According to MACE-MPA-0 (machine-learned potential), tetragonal Zr2NbAuN in P4/mmm has a shear modulus (Hill average) of 63.96 GPa, a Young's modulus (Hill average) of 169.6 GPa, an elastic constant C11 of 259.5 GPa, an elastic constant C12 of 91.02 GPa, an elastic constant C13 of 117.1 GPa and an elastic constant C33 of 298.9 GPa.
At the DFT-r2SCAN level, In3SbSe2 in Immm (at 0.5 GPa) shows a lattice constant a of 4.174 Å, a lattice constant b of 5.921 Å, a lattice constant c of 12.59 Å, a density of 6.661 g/cm³ and a mean distance to the nearest neighbour of 2.892 Å.